- TiCoGe2 (P4/nmm): r2SCAN meta-GGA DOS within ~0.4 eV of EF 0.561 states/eV per atom
- Ti2AlC MAX phase (P6_3/mmc), substitutional Pb on the Ti site (Pb_Ti), substitution level 1/16: r2SCAN meta-GGA DOS within ~0.4 eV of EF 0.380 states/eV per atom
- intermetallic Mg5Ga2 (C2/c), substitutional Cd on the Ga site (Cd_Ga), substitution level 1/8: DFT (PBEsol) DOS within ~0.4 eV of EF 0.346 states/eV per atom
- intermetallic Ta7W5 (Cmmm): HSE06 hybrid DFT DOS within ~0.4 eV of EF 0.677 states/eV per atom
- tantalum nickel phosphide (TaNi4P2) (P4_2/mnm): r2SCAN+rVV10 DOS within ~0.4 eV of EF 0.615 states/eV per atom
- gold silver bismuth selenide (AuAgBiSe3) (P2_1/m), neutral antisite Au on the Bi sublattice (Au_Bi), supercell of 24 atoms: BEEF-vdW DOS within ~0.4 eV of EF 0.454 states/eV per atom
- palladium bismuth selenide (Pd4BiSe) (C2/m), substitutional Mn on the Pd site (Mn_Pd) (next to 1 Bi, 7 Pd and 3 Se), substitution level 1/16: DFT (PBEsol) DOS within ~0.4 eV of EF 0.501 states/eV per atom, spin polarisation in the vicinity of the Fermi level -3.95 %, net spin magnetic moment per cell 3.711 μ_B, maximum site-projected spin moment 3.662 μ_B
- Ta2AlC MAX phase, substitutional Ir on the Ta site (Ir_Ta), substitution level 1/16: HSE06 hybrid DFT DOS within ~0.4 eV of EF 0.273 states/eV per atom